Simulation summary

Compound & Space group & Case & Theory & Remark & Result \\
\hline
aqueous [Pb(H2PO4)2(H2O)3] & - & roughly square pyramidal, singlet, ligand bound by 2 phosphoryl O, protonated at phosphoryl O ×4; ligand, in any protonation state: phosphate & B3LYP-D4/C-PCM with no outer waters & - & shortest bond length from Pb to the ligand's phosphoryl O 2.452 Å; longest bond length from Pb to the ligand's phosphoryl O 2.486 Å; shortest bond length from Pb to water 2.632 Å; longest bond length from Pb to water 2.706 Å \\
a free-standing (101) film of 8 cation layers cut from polar orthorhombic (Pca21) Hf0.5Zr0.5O2 & - & polar axis c, Hf and Zr in alternate planes, at -3% biaxial strain, bare & r2SCAN+rVV10 & not checked against measurements; it may have no barrier to the lower form; only metastable & effective coordination number in cation layer 1 (counted from the polarization's positive face) 4.7; effective coordination number in cation layer 2 (counted from the polarization's positive face) 6.5; effective coordination number in cation layer 3 (counted from the polarization's positive face) 6.5; effective coordination number in cation layer 4 (counted from the polarization's positive face) 6.6; effective coordination number in cation layer 5 (counted from the polarization's positive face) 6.5; effective coordination number in cation layer 6 (counted from the polarization's positive face) 6.2 \\
α-cristobalite SiO2(101) with 4.9 single Si-OH groups per nm² & - & reaction O-Ru(C5H5)* + H2O → O-Ru(OH)* + CpH (co-reactant's ligand exchange; following O-H* + RuCp2 → O-Ru(C5H5)* + CpH; the grafted Ru is bonded to one O and one OH of the surface), 1.63 nm² surface cell & RPBE//r2SCAN+rVV10 & r2SCAN+rVV10 missed its lab check on barriers; a lower path may exist; a spin crossing wasn't calculated; the product has a lower form & reverse barrier (from an intermediate) 0.62 eV \\
gaseous Si(NMe2)2(OiPr) & - & name: bis(dimethylamido)(isopropoxo)silicon & G0W0@ωB97X-D3(BJ)//ωB97X-D3(BJ) & not checked against measurements & binding energy of occupied level 7 (counted from the highest, with levels of like energy grouped) 12.9 eV; binding energy of occupied level 8 (counted from the highest, with levels of like energy grouped) 13.1 eV; binding energy of occupied level 9 (counted from the highest, with levels of like energy grouped) 13.2 eV; binding energy of occupied level 10 (counted from the highest, with levels of like energy grouped) 13.8 eV; binding energy of occupied level 11 (counted from the highest, with levels of like energy grouped) 13.9 eV; binding energy of occupied level 12 (counted from the highest, with levels of like energy grouped) 14.8 eV \\
monoclinic ZrO2 & P21/c & Nb on Zr's site next to Y on Zr's site, charge +1, spin 1/2, about C1 symmetry, nucleus: Zr with 7 O at 2.03 to 2.34 Å, 2.17 Å from the atom with the most spin & DD-PBE0 on HSE06 geometries & the isotropic part lacks core polarization & axial ⁹¹Zr hyperfine coupling b (A∥ = a + 2b) 0.58 MHz \\
cubic La2O3 & Ia-3, No. 206 & antimony-on-lanthanum substitution (SbLa), substitutional site 8a, coordination number 6 with O ligands, mean bond length at the site 2.45 Å & HSE06 & - & distance from the Sb atom to its nearest neighbour, O (charge +2) 2.05 Å; displacement of the Sb atom from the lattice site (charge +2) 0.00 Å; distance from the Sb atom to its nearest neighbour, O (charge 0) 2.02 Å; displacement of the Sb atom from the lattice site (charge 0) 0.38 Å; distance from the Sb atom to its nearest neighbour, O (charge -2) 2.28 Å; displacement of the Sb atom from the lattice site (charge -2) 0.93 Å \\
bare InP(110) & - & reaction N2H4 → NHNH2* + H* (dissociative adsorption), 1.47 nm² cell & transition-state theory on RPBE//r2SCAN+rVV10 & r2SCAN+rVV10 missed its lab check on barriers & log10 of the rate of crossing the barrier in s⁻¹ (from the gas at 1 Torr, per free site, 300 °C) -6.6; log10 of the rate of crossing the barrier in s⁻¹ (from the gas at 1 Torr, per free site, 400 °C) -5.5; log10 of the rate constant of crossing the barrier in s⁻¹ (from the adsorbed state, 100 °C) -8.2; log10 of the rate constant of crossing the barrier in s⁻¹ (from the adsorbed state, 200 °C) -4.0; log10 of the rate constant of crossing the barrier in s⁻¹ (from the adsorbed state, 300 °C) -1.2; log10 of the rate constant of crossing the barrier in s⁻¹ (from the adsorbed state, 400 °C) 0.7 \\
amorphous In-Ga oxide (In:Ga = 1:1) & - & Ga atom (bonded to 4 O; 3.24 Å from the defect) at interstitial H (charge +1; as a hydroxyl; nearest metals Ga at 2.5 Å, In at 2.6 Å, In at 2.9 Å, Ga at 3.1 Å and Ga at 3.2 Å) & LAK on r2SCAN geometries & such values missed their lab check; a learned potential made the glass & quadrupole coupling C_Q of ⁷¹Ga 20.9 MHz \\
amorphous In-Ga-Zn oxide (In:Ga:Zn = 2:1:3) & - & O atom (bonded to 1 In and 3 Zn; 3.90 Å from the defect) at an O vacancy holding one H (charge +1; as H on metal; the missing O was bonded to 1 In and 2 Zn; nearest metals Zn at 1.8 Å, In at 2.0 Å, Zn at 2.6 Å, Zn at 3.4 Å and Zn at 3.4 Å) & LAK on r2SCAN geometries & such values missed their lab check; a learned potential made the glass & quadrupole coupling C_Q of ¹⁷O -2.77 MHz \\
sphalerite ZnSe & - & bismuth-on-zinc substitution (BiZn), best-case growth conditions for incorporation, μ_Bi = 0 eV and μ_Zn = -0.99 eV with the elemental standard states as zero & r2SCAN with HSE06 band edges & not converged with the cell's size; not checked against measurements & formation energy with Fermi level at valence band top (charge +2) 0.16 eV; formation energy with Fermi level at valence band top (charge +1) 0.12 eV; formation energy with Fermi level at valence band top (charge -1) 4.76 eV; formation energy with Fermi level at valence band top (charge -2) 7.72 eV; formation energy with Fermi level in mid gap 1.33 eV \\
InAs:Ca (F-43m, N_Ca = 5.6×10²⁰ cm⁻³, 3.12% of In sites) & - & ordered doping with neutral centers, lattice parameters constrained to undoped r2SCAN+rVV10 values, excluding spin-orbit coupling & r²SCAN & not checked against measurements & number of free holes per dopant 1 \\
CH2CHCCH* → CHCHCCH* + H* on the Mo/Si-terminated (110) surface of tetragonal MoSi2 & - & - & harmonic transition-state theory on rev-vdW-DF2 & this method missed its lab check on barriers & log10 of the forward rate constant in s⁻¹ (200 °C) 8.5; log10 of the forward rate constant in s⁻¹ (300 °C) 9.4; log10 of the forward rate constant in s⁻¹ (400 °C) 10.0; log10 of the backward rate constant in s⁻¹ (300 °C, per site at unit coverages) 8.7; log10 of the reaction probability per collision from the gas (300 °C) 0.0 \\
clean AlN(10-10) & - & F atom (in BF2; bonded to B, and to Al of the surface) of reacted BF3 (split into BF2 (on Al and N) and F (on Al)), adsorption density 1.08 nm⁻² & HSE06 ΔSCF on r2SCAN+rVV10 geometries & its lab check passed, but had no case like this; other products may be lower & core-level F 1s binding energy (from the vacuum level of the adsorbate-free surface, calibrated to one measured line) 693.21 eV \\
a-In-Zn-O (cation ratio In:Zn = 1:5) & - & In atom (bonded to 5 O; 3.58 Å from the defect) at an O vacancy (charge +2; the missing O was bonded to 4 Zn; nearest metals Zn at 1.9 Å, Zn at 2.2 Å, Zn at 2.5 Å, Zn at 2.5 Å and Zn at 3.3 Å) & r²SCAN & such values missed their lab check, which had only other elements; a learned potential made the glass & quadrupole coupling C_Q of ¹¹⁵In -167 MHz; field-gradient asymmetry η 0.56 \\
bixbyite In2O3 & Ia-3 & Mo on In's site next to a vacancy of In, on the In site with 6 O neighbours at a mean 2.19 Å and the In site with 6 O neighbours at a mean 2.19 Å, net spin 0 μB at charge +2 and 1 μB at charge +1, in a metastable form at charge +1 & DD-r2SCAN & one charge is never the lowest (negative U); such values missed their lab check & vertical photoionization energy (electron release from charge +1) 2.25 eV \\
gas-phase conversion of Sn(CH3)4 to Sn(NH2NH)(CH3)3 via protonolysis by N2H4 with release of CH4 & - & - & transition-state theory with Eckart tunneling on r2SCAN-D4//ωB97X-D3(BJ) & the same calculation in ωB97M-V missed its lab check on rates & log10 of the rate constant in cm³ molecule⁻¹ s⁻¹ (100 °C, high-pressure limit) -34.1; log10 of the rate constant in cm³ molecule⁻¹ s⁻¹ (200 °C, high-pressure limit) -29.7; log10 of the rate constant in cm³ molecule⁻¹ s⁻¹ (300 °C, high-pressure limit) -26.8; log10 of the rate constant in cm³ molecule⁻¹ s⁻¹ (400 °C, high-pressure limit) -24.7 \\